Simulation summary

monoclinic (P21/c) HfO2 with Gd on 12.5% of the cation sites and compensating vacancies on 3.12% of the O sites, stress-free, one quasi-random Hf28Gd4O62 cell by DFT-PBEsol (remark: not checked against measurements) -> minimum pseudocubic lattice parameter 5.152 angstrom, intermediate-length cell edge in the pseudocubic setting 5.205 angstrom, largest pseudocubic lattice parameter 5.308 angstrom
monoclinic (P21/c) HfO2 with Al on 6.25% of the cation sites and compensating vacancies on 1.56% of the O sites, clamped to the polar phase's (111) plane at +1% biaxial strain, in its own lowest orientation, one quasi-random Hf30Al2O63 cell by DFT-PBEsol (remark: not checked against measurements; the monoclinic phase is strongly distorted) -> minimum pseudocubic lattice parameter 5.031 angstrom, intermediate-length cell edge in the pseudocubic setting 5.157 angstrom, largest pseudocubic lattice parameter 5.406 angstrom
P21/c monoclinic phase of ZrO2 with Ga dopants at 6.25% of cation sites and charge-neutralizing O vacancies at 1.56% of sites, in-plane lattice fixed to the polar phase's (001) plane at -2% biaxial strain, most stable orientation of this phase, one Zr30Ga2O63 special quasirandom structure by DFT (LDA) (remark: not checked against measurements) -> minimum pseudocubic lattice parameter 4.907 angstrom, intermediate-length cell edge in the pseudocubic setting 5.093 angstrom, largest pseudocubic lattice parameter 5.323 angstrom
P21/c monoclinic phase of Hf0.5Zr0.5O2 with Dy dopants at 6.25% of cation sites and charge-neutralizing O vacancies at 1.56% of sites, no applied stress, one SQS realization with cell contents Hf15Zr15Dy2O63 by DFT-HSE06 (remark: not checked against measurements) -> minimum pseudocubic lattice parameter 5.172 angstrom, intermediate-length cell edge in the pseudocubic setting 5.197 angstrom, largest pseudocubic lattice parameter 5.336 angstrom
Pca2₁ ZrO2 with 3.12% Ca on cation sites, compensated by vacancies on 1.56% of O sites, in-plane lattice fixed to the polar phase's (111) plane at +2% biaxial strain, most stable orientation of this phase, one Zr31CaO63 special quasirandom structure by DFT-r2SCAN (remark: not checked against measurements) -> minimum pseudocubic lattice parameter 5.118 angstrom, intermediate-length cell edge in the pseudocubic setting 5.146 angstrom, largest pseudocubic lattice parameter 5.334 angstrom
monoclinic (P21/c) HfO2, clamped to the polar phase's (111) plane at +3% biaxial strain, in its own lowest orientation by DFT-r2SCAN (remark: not checked against measurements) -> minimum pseudocubic lattice parameter 4.971 angstrom, intermediate-length cell edge in the pseudocubic setting 5.145 angstrom, largest pseudocubic lattice parameter 5.329 angstrom
tetragonal (P42/nmc) HfO2 doped with Sc on 6.25% of the cation sites, with compensating vacancies on 1.56% and uncompensated vacancies on 3.12% of the O sites, no applied stress, one SQS realization with cell contents Hf30Sc2O61 by DFT-HSE06 (remark: not checked against measurements; the tetragonal cell is distorted, and is tetragonal only on average) -> minimum pseudocubic lattice parameter 5.056 angstrom, intermediate-length cell edge in the pseudocubic setting 5.092 angstrom, largest pseudocubic lattice parameter 5.153 angstrom
tetragonal (P42/nmc) ZrO2 with La on 12.5% of the cation sites and compensating vacancies on 3.12% of the O sites, with the dopants clustered on neighbouring sites, stress-free, Zr28La4O62 cell by DFT-HSE06 (remark: not checked against measurements; the tetragonal cell is distorted, and is tetragonal only on average) -> minimum pseudocubic lattice parameter 5.160 angstrom, intermediate-length cell edge in the pseudocubic setting 5.171 angstrom, largest pseudocubic lattice parameter 5.247 angstrom
monoclinic (P21/c) HfO2 with Ge on 18.8% of the cation sites, stress-free, one quasi-random Hf26Ge6O64 cell by DFT-r2SCAN (remark: not checked against measurements; the monoclinic phase is strongly distorted) -> minimum pseudocubic lattice parameter 5.053 angstrom, intermediate-length cell edge in the pseudocubic setting 5.063 angstrom, largest pseudocubic lattice parameter 5.357 angstrom
t-phase Hf0.5Zr0.5O2 (space group P42/nmc) with 3.12 cation% Ge, no applied stress, one SQS realization with cell contents Zr16Hf15GeO64 by DFT (LDA) (remark: not checked against measurements) -> minimum pseudocubic lattice parameter 5.015 angstrom, intermediate-length cell edge in the pseudocubic setting 5.019 angstrom, largest pseudocubic lattice parameter 5.092 angstrom
(Gd, Ta) co-doped monoclinic Hf0.5Zr0.5O2 (P21/c) with 6.25% Gd and 6.25% Ta on the cation sites, no applied stress, one SQS realization with cell contents Hf14Zr14Gd2Ta2O64 by DFT-PBEsol (remark: not checked against measurements) -> minimum pseudocubic lattice parameter 5.127 angstrom, intermediate-length cell edge in the pseudocubic setting 5.207 angstrom, largest pseudocubic lattice parameter 5.294 angstrom
antipolar orthorhombic (Pbca) ZrO2 with Sc on 6.25% of the cation sites and compensating vacancies on 1.56% of the O sites, clamped to the polar phase's (111) plane at -1% biaxial strain, in its own lowest orientation, one quasi-random Zr30Sc2O63 cell by DFT (LDA) (remark: not checked against measurements) -> minimum pseudocubic lattice parameter 4.970 angstrom, intermediate-length cell edge in the pseudocubic setting 5.033 angstrom, largest pseudocubic lattice parameter 5.178 angstrom
tetragonal (P42/nmc) ZrO2 doped with Si on 3.12% of the cation sites, plus uncompensated vacancies on 1.56% of the O sites, no applied stress, one SQS realization with cell contents Zr31SiO63 by DFT-PBEsol (remark: not checked against measurements) -> minimum pseudocubic lattice parameter 5.061 angstrom, intermediate-length cell edge in the pseudocubic setting 5.061 angstrom, largest pseudocubic lattice parameter 5.152 angstrom
P42/nmc-phase Hf0.5Zr0.5O2 whose cation sites are 3.12% Zn and whose O sites are 1.56% vacant, the vacancies compensating the dopant, in-plane lattice fixed to the polar phase's (001) plane at 0% biaxial strain, most stable orientation of this phase, one Zr16Hf15ZnO63 special quasirandom structure by DFT-r2SCAN (remark: not checked against measurements; the tetragonal cell is distorted, and is tetragonal only on average) -> minimum pseudocubic lattice parameter 5.049 angstrom, intermediate-length cell edge in the pseudocubic setting 5.091 angstrom, largest pseudocubic lattice parameter 5.260 angstrom
N-doped tetragonal (P42/nmc) HfO2 with N on 3.12% of anion sites and charge-compensating O vacancies on 1.56% of O sites, sharing the in-plane lattice of the polar phase's (111) film at 0% biaxial strain, in the orientation where its own energy is lowest, Hf32O61N2 computational cell by DFT (LDA) (remark: not checked against measurements; the tetragonal cell is distorted, and is tetragonal only on average) -> minimum pseudocubic lattice parameter 5.031 angstrom, intermediate-length cell edge in the pseudocubic setting 5.047 angstrom, largest pseudocubic lattice parameter 5.089 angstrom
t-phase HfO2 (space group P42/nmc) with 3.12 cation% Si, no applied stress, one SQS realization with cell contents Hf31SiO64 by DFT-HSE06 (remark: not checked against measurements; the tetragonal cell is distorted, and is tetragonal only on average) -> minimum pseudocubic lattice parameter 5.055 angstrom, intermediate-length cell edge in the pseudocubic setting 5.081 angstrom, largest pseudocubic lattice parameter 5.210 angstrom
P21/c monoclinic phase of Hf0.75Zr0.25O2 with Sr dopants at 6.25% of cation sites and charge-neutralizing O vacancies at 3.12% of sites, no applied stress, one SQS realization with cell contents Hf23Zr7Sr2O62 by DFT-r2SCAN (remark: not checked against measurements) -> minimum pseudocubic lattice parameter 5.131 angstrom, intermediate-length cell edge in the pseudocubic setting 5.232 angstrom, largest pseudocubic lattice parameter 5.316 angstrom
monoclinic P21/c HfO2 doped with 6.25% Si on the cation sites, no applied stress, one SQS realization with cell contents Hf30Si2O64 by DFT-PBEsol (remark: not checked against measurements) -> minimum pseudocubic lattice parameter 5.100 angstrom, intermediate-length cell edge in the pseudocubic setting 5.106 angstrom, largest pseudocubic lattice parameter 5.314 angstrom
antipolar orthorhombic (Pbca) HfO2 co-doped with 6.25 cat.% Y and 6.25 cat.% Nb, no applied stress, one SQS realization with cell contents Hf28Y2Nb2O64 by DFT (LDA) (remark: not checked against measurements) -> minimum pseudocubic lattice parameter 4.960 angstrom, intermediate-length cell edge in the pseudocubic setting 5.012 angstrom, largest pseudocubic lattice parameter 5.182 angstrom
monoclinic ZrO2 (P21/c) with La on 6.25% of its metal sites, 1.56% of its O sites vacant as charge compensation and an extra 3.12% vacant without it, no applied stress, one SQS realization with cell contents Zr30La2O61 by r²SCAN+rVV10 (remark: not checked against measurements) -> minimum pseudocubic lattice parameter 5.134 angstrom, intermediate-length cell edge in the pseudocubic setting 5.265 angstrom, largest pseudocubic lattice parameter 5.284 angstrom
monoclinic P21/c ZrO2 doped with 6.25% Te on the cation sites, no applied stress, one SQS realization with cell contents Zr30Te2O64 by r²SCAN+rVV10 (remark: not checked against measurements) -> minimum pseudocubic lattice parameter 5.155 angstrom, intermediate-length cell edge in the pseudocubic setting 5.229 angstrom, largest pseudocubic lattice parameter 5.334 angstrom
P42/nmc-phase HfO2 whose cation sites are 3.12% Mg and whose O sites are 1.56% vacant, the vacancies compensating the dopant, in-plane lattice fixed to the polar phase's (001) plane at 0% biaxial strain, most stable orientation of this phase, one Hf31MgO63 special quasirandom structure by DFT (LDA) (remark: not checked against measurements; the tetragonal cell is distorted, and is tetragonal only on average) -> minimum pseudocubic lattice parameter 4.975 angstrom, intermediate-length cell edge in the pseudocubic setting 5.019 angstrom, largest pseudocubic lattice parameter 5.174 angstrom
Pbcn-phase Hf0.5Zr0.5O2, in-plane lattice fixed to the polar phase's (001) plane at -2% biaxial strain, most stable orientation of this phase, one Hf16Zr16O64 special quasirandom structure by DFT-r2SCAN (remark: not checked against measurements) -> minimum pseudocubic lattice parameter 4.950 angstrom, intermediate-length cell edge in the pseudocubic setting 5.161 angstrom, largest pseudocubic lattice parameter 5.753 angstrom
monoclinic P21/c ZrO2 doped with 6.25% Ti on the cation sites, in-plane lattice fixed to the polar phase's (001) plane at +3% biaxial strain, most stable orientation of this phase, one Zr30Ti2O64 special quasirandom structure by DFT (LDA) (remark: not checked against measurements) -> minimum pseudocubic lattice parameter 5.048 angstrom, intermediate-length cell edge in the pseudocubic setting 5.145 angstrom, largest pseudocubic lattice parameter 5.357 angstrom